DFT (r2SCAN) run on InGa₄AlSb₆ (space group #3), V_Sb[0] center (next to 4 Ga), supercell of 24 atoms finished: mean outward shift of the defect site's first shell of neighbours = -0.073 Å, largest shift of a host atom = 0.690 Å
DFT (PBEsol) run on In₆GaTe₆Se (space group #8), V_Te[0] center (site 4 of 6), supercell of 42 atoms finished: mean outward shift of the defect site's first shell of neighbours = -0.529 Å, largest shift of a host atom = 1.314 Å
DFT (r2SCAN) run on MgHf12Al3 (space group P4/mmm), neutral Al-on-Hf antisite (site 2 of 5), 32-atom cell finished: mean outward shift of the defect site's first shell of neighbours = -0.049 Å, largest shift of a host atom = 0.108 Å
DFT (r2SCAN) run on MoRu₄Al₃ (space group #123), V_Mo[0] center, supercell of 32 atoms finished: mean outward shift of the defect site's first shell of neighbours = 0.000 Å, largest shift of a host atom = 0.040 Å
DFT (PBEsol) run on NiGa₂Al (space group #11), Al_Ni[0] center, supercell of 24 atoms finished: mean outward shift of the defect site's first shell of neighbours = 0.139 Å, largest shift of a host atom = 0.237 Å
DFT (r2SCAN) run on Rh₂MoO₆ (space group #136), V_O[0] center (site 2 of 2), supercell of 36 atoms finished: mean outward shift of the defect site's first shell of neighbours = -0.089 Å, largest shift of a host atom = 0.377 Å
DFT (r2SCAN) run on CsAg₃Se₂ (space group #12), V_Ag[0] center (next to 7 Ag and 3 Se), supercell of 36 atoms finished: mean outward shift of the defect site's first shell of neighbours = -0.101 Å, largest shift of a host atom = 0.509 Å
DFT (PBEsol) run on AuCuSn₃ (space group #2), V_Sn[0] center (5-fold site), supercell of 30 atoms finished: mean outward shift of the defect site's first shell of neighbours = -0.012 Å, largest shift of a host atom = 0.329 Å
DFT (r2SCAN) run on Ir₃CuAl₄ (space group #123), V_Ir[0] center (site 1 of 2), supercell of 32 atoms finished: mean outward shift of the defect site's first shell of neighbours = -0.084 Å, largest shift of a host atom = 0.084 Å
DFT (r2SCAN) run on LuCu₂O₄ (space group #88), V_Lu[0] center, supercell of 28 atoms finished: mean outward shift of the defect site's first shell of neighbours = 0.199 Å, largest shift of a host atom = 0.246 Å
DFT (r2SCAN) run on CdGa₅Al₅O₁₆ (space group #8), V_Ga[0] center (site 1 of 4), supercell of 27 atoms finished: mean outward shift of the defect site's first shell of neighbours = 0.092 Å, largest shift of a host atom = 0.216 Å
DFT (r2SCAN) run on MgPb₄S₅ (space group #71), V_Pb[0] center (site 2 of 2), supercell of 30 atoms finished: mean outward shift of the defect site's first shell of neighbours = 0.114 Å, largest shift of a host atom = 0.354 Å
DFT (r2SCAN) run on ordered Sn₀.₁₂₅Ge₀.₇₅Si₀.₁₂₅ (space group #8), V_Ge[0] center (site 6 of 6), supercell of 32 atoms finished: mean outward shift of the defect site's first shell of neighbours = 0.348 Å, largest shift of a host atom = 0.607 Å
DFT (r2SCAN) run on Mg₅Pt₆Ni (space group #71), Ni_Mg[0] center (site 1 of 3), supercell of 36 atoms finished: mean outward shift of the defect site's first shell of neighbours = -0.039 Å, largest shift of a host atom = 0.066 Å
DFT (r2SCAN) run on Zr3NbC4 (space group Cmmm), neutral C vacancy (next to 1 Nb and 5 Zr), 32-atom cell finished: mean outward shift of the defect site's first shell of neighbours = 0.091 Å, largest shift of a host atom = 0.157 Å
DFT (r2SCAN) run on Y2ScAlN4 (space group I-4), neutral Sc-on-Al antisite, 40-atom cell finished: mean outward shift of the defect site's first shell of neighbours = 0.153 Å, largest shift of a host atom = 0.159 Å
DFT (r2SCAN) run on ordered Hf₀.₇₅Zr₀.₂₅Ru (space group #47), V_Ru[0] center (next to 6 Hf and 2 Zr), supercell of 32 atoms finished: mean outward shift of the defect site's first shell of neighbours = -0.050 Å, largest shift of a host atom = 0.061 Å
DFT (r2SCAN) run on Ti₄AlSiN₂ (space group #187), V_Al[0] center, supercell of 32 atoms finished: mean outward shift of the defect site's first shell of neighbours = -0.005 Å, largest shift of a host atom = 0.047 Å
DFT (r2SCAN) run on MgHf₄S₈ (space group #12), V_Hf[0] center (site 1 of 2), supercell of 26 atoms finished: mean outward shift of the defect site's first shell of neighbours = 0.025 Å, largest shift of a host atom = 0.186 Å
DFT (r2SCAN) run on In2Al5As6Sb (space group Cm), neutral As-on-In antisite (next to 1 As and 3 Sb), 42-atom cell finished: mean outward shift of the defect site's first shell of neighbours = 0.024 Å, largest shift of a host atom = 0.137 Å
DFT (r2SCAN) run on Pt₆PdAl (space group #123), V_Al[0] center, supercell of 32 atoms finished: mean outward shift of the defect site's first shell of neighbours = -0.026 Å, largest shift of a host atom = 0.045 Å
DFT (PBEsol) run on TaFePt14 (space group P4/mmm), neutral Pt vacancy (site 1 of 5), 32-atom cell finished: mean outward shift of the defect site's first shell of neighbours = -0.040 Å, largest shift of a host atom = 0.052 Å
DFT (r2SCAN) run on Ba₂LaRuO₆ (space group #2), La_Ba[0] center, supercell of 30 atoms (remark: not the ground state) finished: mean outward shift of the defect site's first shell of neighbours = -0.084 Å, largest shift of a host atom = 0.330 Å
DFT (r2SCAN) run on RbK2SbBr6 (space group R3), neutral K vacancy (site 1 of 2), 40-atom cell finished: mean outward shift of the defect site's first shell of neighbours = 0.180 Å, largest shift of a host atom = 0.495 Å